Calculated properties

With r2SCAN with HSE06 band edges, we obtain for interstitial Si in β-Si3N4 (space group P63/m) (in the growth that favours it most) (remark: further charges may be stable) a formation energy with Fermi level at valence band top (charge +4) of 1.33 eV, a formation energy with Fermi level at valence band top (charge +3) of 0.82 eV, a formation energy with Fermi level at valence band top (charge +2) of 1.12 eV, a formation energy with Fermi level at valence band top (charge +1) of 3.25 eV, a formation energy with Fermi level at valence band top (charge 0) of 7.12 eV and a formation energy with Fermi level at valence band top (charge -1) of 10.95 eV.
With r2SCAN with HSE06 band edges, we obtain for Sr on Ag's site in Ag6Mo10O33 (space group P-1) (site 2i at 0.16 0.48 0.21, in equilibrium with the phases into which the crystal would decompose) (remark: further charges may be stable) a formation energy with Fermi level at valence band top (charge +1) of -1.50 eV and a formation energy with Fermi level at valence band top (charge 0) of 0.92 eV.
With r2SCAN+rVV10 with HSE06 band edges, we obtain for an Al substitutional on Ge (Al_Ge) in stannite Ag2CdGeSe4 (in the growth that favours it most) a formation energy with Fermi level at valence band top (charge 0) of 0.76 eV and a formation energy with Fermi level at valence band top (charge -1) of 0.81 eV.
With r2SCAN+rVV10 with HSE06 band edges, we obtain for Al on Si's site in Cu2SiTe3 (space group Cc) (in the growth that favours it most) a formation energy with Fermi level at valence band top (charge 0) of 0.21 eV and a formation energy with Fermi level at valence band top (charge -1) of 0.23 eV.
With r2SCAN with HSE06 band edges, we obtain for a P substitutional on S (P_S) in silver thioarsenate (space group Pmn21) (site 4b at 0.23 0.66 0.58, in the growth that favours it most) (remark: further charges may be stable) a formation energy with Fermi level at valence band top (charge 0) of 2.59 eV and a formation energy with Fermi level at valence band top (charge -1) of 3.58 eV.
With r2SCAN with HSE06 band edges, we obtain for a Mg-on-Ti antisite (Mg_Ti) in Mg2 O8 Ti3 (space group P63mc) (in the growth that favours it most) (remark: further charges may be stable) a formation energy with Fermi level at valence band top (charge 0) of 3.26 eV, a formation energy with Fermi level at valence band top (charge -1) of 4.18 eV and a formation energy with Fermi level at valence band top (charge -2) of 5.85 eV.
Calculations on a Mg vacancy (V_Mg) in corundum-type Mg4Ta2O9 (space group P-3c1) (site 4d at 1/3 2/3 0.02, in the growth that favours it most) with r2SCAN with HSE06 band edges yield a formation energy with Fermi level at valence band top (charge +2) of 3.22 eV, a formation energy with Fermi level at valence band top (charge +1) of 4.07 eV, a formation energy with Fermi level at valence band top (charge -1) of 5.78 eV and a formation energy with Fermi level at valence band top (charge -2) of 7.41 eV.
Calculations on a F vacancy (V_F) in rhodium trifluoride (space group R-3c) (in the growth that favours it most) with r2SCAN with HSE06 band edges yield a formation energy with Fermi level at valence band top (charge +1) of 0.90 eV, a formation energy with Fermi level at valence band top (charge 0) of 1.92 eV and a formation energy with Fermi level at valence band top (charge -1) of 3.87 eV.
Calculations on H in an interstitial position (H_i) in wurtzite-derived beryllium silicon nitride (in the growth that favours it most) with r2SCAN with HSE06 band edges yield a formation energy with Fermi level at valence band top (charge +1) of -0.80 eV and a formation energy with Fermi level at valence band top (charge -1) of 7.14 eV.
Calculations on a Cl substitutional on F (Cl_F) in α-PbO2-type magnesium fluoride (in the growth that favours it most) with r2SCAN with HSE06 band edges yield a formation energy with Fermi level at valence band top (charge +2) of -1.38 eV, a formation energy with Fermi level at valence band top (charge +1) of -0.79 eV and a formation energy with Fermi level at valence band top (charge 0) of 1.27 eV.
With r2SCAN+rVV10 with HSE06 band edges, we obtain for a Pm substitutional on Y (Pm_Y) in S3 Sb1 Y1 (space group P21/m) (in the growth that favours it most) a formation energy with Fermi level at valence band top (charge +2) of 0.83 eV and a formation energy with Fermi level at valence band top (charge 0) of 0.13 eV.
Calculations on a native K interstitial (K_i) in F5 H4 K1 (space group I41/a) (in the growth that favours it most) with r2SCAN with HSE06 band edges (remark: further charges may be stable) yield a formation energy with Fermi level at valence band top (charge +1) of -3.91 eV.